Computed values

r2SCAN+U run on Li2MnSiO4 [Pmn21], (120) surface, ending in Li over MnO, O and LiO finished: filled surface states above valence top = 0.15 eV, empty surface states below conduction bottom = 0.56 eV, tensile surface stress averaged over directions = -0.1 N/m
DFT-r2SCAN run on MgCrO4 [C2/m], (010) surface, ending in 2 O (out of 6 O) over Mg, Cr, 4 O (out of 6 O) and Mg2Cr2O4 finished: filled surface states above valence top = 0.14 eV, tensile surface stress averaged over directions = 0.9 N/m
r2SCAN+U run on Al2FeF9(0001) surface [P-3m1], terminated by half a layer of F, with Al beneath finished: filled surface states above valence top = 1.19 eV, empty surface states below conduction bottom = 0.22 eV, tensile surface stress averaged over directions = -1.0 N/m
DFT-r2SCAN run on SbO5As(010) surface [P2_12_12_1], O-terminated, with OAs, half a layer of O, O, Sb, O and O beneath finished: filled surface states above valence top = 2.47 eV, tensile surface stress averaged over directions = 0.0 N/m